formula	space group	case	method	remark	result
ordered In<sub>0.25</sub>Al<sub>0.75</sub>As	P-43m, no. 215	bismuth substituting for aluminum, alloy with an ordered atomic arrangement	HSE06	-	emission linewidth at 300 K for electron capture by the +1 charge state 0.22 eV
cubic ordered Ga$_{0.75}$Al$_{0.25}$P	#215	substitutional vanadium impurity at the gallium site, atomically ordered alloy	DD-RSH-CAM	this method missed its lab check on levels	emission linewidth at 300 K for hole capture by the -1 charge state 0.27 eV
rhombohedral BaTiO$_3$	-	substitutional tungsten impurity at the barium site (WBa)	DD-RSH-CAM	-	emission linewidth at 300 K for hole capture by the +3 charge state 0.68 eV
triclinic ordered GeSe$_{0.75}$S$_{0.25}$	#2	ruthenium interstitial defect (Ru$_{\mathrm{i}}$), atomically ordered alloy	DD-RSH-CAM	a lower state may be missing; a charge may not be stable; this method missed its lab check on levels	emission linewidth at 300 K for electron capture by the +1 charge state 0.28 eV
Ga7AlAs8	F-43m	Pd on Al's site, an ordered alloy	HSE06	-	emission linewidth at 300 K for electron capture by the 0 charge state 0.18 eV
zinc-blende ZnS	-	substitutional titanium impurity at the zinc site (TiZn)	HSE06	this method missed its lab check on levels	emission linewidth at 300 K for hole capture by the 0 charge state 0.35 eV
ordered In<sub>0.25</sub>Al<sub>0.75</sub>P	P-43m, no. 215	bismuth substituting for aluminum, alloy with an ordered atomic arrangement	HSE06	-	emission linewidth at 300 K for electron capture by the +1 charge state 0.26 eV